Computed values

amorphous InGaZnO4 (cooled at 3 K/ps), O atom (bonded to 3 In; 2.80 Å from the defect) at an O vacancy holding two H (charge 0; as two H on metals; the missing O was bonded to 2 In and 1 Ga; nearest metals Ga at 1.9 Å, In at 2.0 Å, In at 2.5 Å, Zn at 3.1 Å and Ga at 3.4 Å) / r2SCAN (remark: not checked against measurements; a learned potential made the glass; with the core hole its sign may differ) / initial-state O 1s core-level shift (CLS) from the mean O binding energy in the defect-free film -0.26 eV / initial-state oxygen 1s core-electron binding energy minus that of the same atom without the defect 0.21 eV